First-principles data

When triclinic C$_{26}$H$_{28}$Cl$_{2}$CuN$_{4}$Se$_{4}$ (space group P$\bar{1}$) is calculated with r2SCAN+rVV10 shifted to the HSE06 gap, the absorption threshold for vertical transitions at α = 1 μm⁻¹ is 2.83 eV, the computed absorption edge offset above E$_{g}$ is 0.03 eV, the absorption threshold for vertical transitions at α = 10 μm⁻¹ is 4.66 eV, the direct absorption coefficient at 589 nm is 0.00 per μm and the ideal solar cell efficiency for a 0.5 μm thick absorber with direct absorption only is 1.6 %. We ran r2SCAN+rVV10 on roubaultite (Cu$_{2}$U$_{3}$O$_{8}$(CO$_{3}$)$_{2}$(OH)$_{2}$·4H$_{2}$O) and found that its electron effective mass along an axis tilted 5 degrees from [111] is 12 m_e and its electron effective mass along an axis tilted 15 degrees from [10$\bar{1}$] is 50 m_e. We ran r²SCAN on orthorhombic ZnBeSe$_{2}$ (space group Pna2$_{1}$) and found that its mean net atomic charge of Zn from Bader analysis is 0.83 e, its mean net atomic charge of Be from Bader analysis is 1.64 e and its mean net atomic charge of Se from Bader analysis is -1.23 e. We ran r2SCAN+U on Al2Np2O5 (space group P4/mmm) and found that its E$_{hull}$ is 98 meV/atom and its crystal density is 9.72 g/cm^3. We ran r²SCAN on triclinic LiGdP$_{2}$S$_{6}$ (space group P$\bar{1}$) and found that its E$_{hull}$ is 0.0 meV/atom, its E$_{coh}$ is 4.07 eV atom⁻¹ and its crystal density is 3.10 g/cm^3. When orthorhombic Ag$_{2}$SnTe$_{2}$S (space group Cmc2$_{1}$) is calculated with r2SCAN+rVV10, the electron effective mass m$_{e}$* along the c direction is 0.061 m_e, the m$_{e}$* along b is 0.083 m_e and the effective electron mass in the a direction is 0.15 m_e. When hexagonal Ni$_{3}$Ir (space group P6$_{3}$/mmc) is calculated with r²SCAN, the partial DOS of Ni 3d states at E$_{F}$ per eV and Ni atom is 1.33 and the partial DOS of Ir 5d states at E$_{F}$ per eV and Ir atom is 0.95. We ran r²SCAN on cubic Ni$_{5}$AlSe$_{8}$ (space group F$\bar{4}$3m) and found that its mean Bader atomic volume of aluminum is 6.5 Å³, its mean Bader atomic volume of nickel is 11.5 Å³ and its mean Bader atomic volume of selenium is 24.9 Å³. We ran r²SCAN on orthorhombic Rh$_{3}$Zn$_{3}$Ga (space group Cmmm) and found that its DOS at the Fermi level is 0.27 per eV per atom. When Cs3KCl4 (space group Cmmm) is calculated with r2SCAN + spin-orbit coupling, the SOC-corrected r2SCAN band gap is 5.38 eV. When Ti5Sb3S (space group P63/mcm) is calculated with r²SCAN, the abs(C$_{Q}$) for S is 3.19 MHz and the highest nuclear quadrupole resonance frequency of sulfur is 1.59 MHz. We ran r²SCAN on tetragonal Sr$_{2}$NiAgN (space group P4/mmm) and found that its magnetic moment at the Ni site is 0.39 μB and its magnetic moment at the N site is 0.14 μB. We ran r²SCAN on alpha-Fe and found that its shear modulus is 67.0 GPa, its Young's modulus E is 178 GPa, its Poisson's ratio is 0.33, its crystal density is 7.87 g/cm^3, its K is 174 GPa and its universal anisotropy index A^U is 1.4. As measured, it has a shear modulus of 81.6 GPa (293 K), a Young's modulus of 211.4 GPa (293 K, soft iron), a Poisson's ratio of 0.29 (α, 298 K), a density of 7.87 g/cm³ (α, bcc, 298 K) and a bulk modulus of 170 GPa (isothermal). We ran r²SCAN on tetragonal PdAuGa$_{4}$ (space group P4/mmm) and found that its mean net atomic charge of Pd from Bader analysis is -0.97 e, its mean net atomic charge of Au from Bader analysis is -1.14 e and its mean net atomic charge of Ga from Bader analysis is 0.53 e. When orthorhombic Mg$_{3}$Ga$_{2}$Al (space group Ibam) is calculated with r²SCAN, the shear modulus is 30.9 GPa, the Young's modulus E is 78.1 GPa, the Poisson's ratio is 0.27, the crystal density is 3.38 g/cm^3, the K is 55.1 GPa and the universal anisotropy index A^U is 0.20. We ran r2SCAN+rVV10 on monoclinic K$_{2}$Au$_{2}$ThTe$_{4}$ (space group C2/m) and found that its potassium 3p occupation number per atom is 6.0, its K 3p-band center vs. VBM (occupied states) is -14.55 eV, its gold 5d occupation number per atom is 9.7, its Au 5d-band center vs. VBM (occupied states) is -4.17 eV, its thorium 6d occupation number per atom is 2.5 and its thorium 5f occupation number per atom is 0.6.